DFT results

Q: What does MACE-MPA-0 (machine-learned potential) give for a (010)-oriented ordered NiSi₀.₅Ge₀.₅ surface (Pmc2₁, No. 26) (d_slab = 5.7 Å)?
A: The E_surf is 1.85 J m⁻².

Task: estimate the DFT-PBE result for Hf1 O8 Sn3 (I-42m, No. 121).
Answer: density ρ 7.774 g cm⁻³, mean NN distance 2.036 angstrom, lattice parameter along the a axis 5.095 angstrom, lattice constant c 10.90 angstrom, average distance d_avg from Hf to the 4 nearest atoms 2.098 angstrom and average distance d_avg from Sn to the 4 nearest atoms 2.038 angstrom

Q: What does PW91 give for Al1 Cu1 Pt2 (P4/mmm, No. 123)?
A: The N(E) within ~0.4 eV of E_F is 0.217 states/eV per atom.

Q: What does DFT-PBEsol give for a (001) film of GeO2 (about 7 Å thick, with Ti for the outermost Ge)?
A: The IP is 5.47 eV.